Compound & System & Functional & Remark & Shortest S–Si_surf bond distance [Å] & S-Si bond length to surface (max) [Å] & Height z (z = 0 at the top heavy atom of the adsorbate-free surface) [Å] \\
\hline
Si(100)-(2×1), with one OH and one H on each dimer, and every OH on the same side of the row & S atom (bonded to 2 Si of the surface) of adsorbed atomic S, coverage 0.85 per nm² & r2SCAN+rVV10 & a bond of the surface opens & 2.16 & 2.17 & -0.1 \\